{"compound": "orthorhombic AlMgSc3", "space_group": "Cmcm", "method": "r²SCAN", "elastic stiffness constant C11 [GPa]": 135, "elastic stiffness constant C12 [GPa]": 55.3, "elastic stiffness constant C13 [GPa]": 6.2, "elastic stiffness constant C22 [GPa]": 76.0, "elastic stiffness constant C23 [GPa]": 55.5, "elastic stiffness constant C33 [GPa]": 135}
{"compound": "monoclinic C3Ta2Y2", "space_group": "C2/m", "method": "r²SCAN", "elastic stiffness constant C44 [GPa]": 89.5, "elastic stiffness constant C55 [GPa]": 78.6, "elastic stiffness constant C66 [GPa]": 87.4, "elastic stiffness constant C15 [GPa]": -11.5, "elastic stiffness constant C25 [GPa]": -8.5, "elastic stiffness constant C35 [GPa]": -17.5}
{"compound": "tetragonal CuInTi2", "space_group": "I4/mmm", "method": "r²SCAN", "elastic stiffness constant C11 [GPa]": 189, "elastic stiffness constant C12 [GPa]": 62.9, "elastic stiffness constant C13 [GPa]": 105, "elastic stiffness constant C33 [GPa]": 136, "elastic stiffness constant C44 [GPa]": 101, "elastic stiffness constant C66 [GPa]": 61.7}
{"compound": "Ba6SeS5", "space_group": "C2/m", "method": "r2SCAN+rVV10", "elastic stiffness constant C11 [GPa]": 78.2, "elastic stiffness constant C12 [GPa]": 24.9, "elastic stiffness constant C13 [GPa]": 33.4, "elastic stiffness constant C22 [GPa]": 78.2, "elastic stiffness constant C23 [GPa]": 33.4, "elastic stiffness constant C33 [GPa]": 69.7}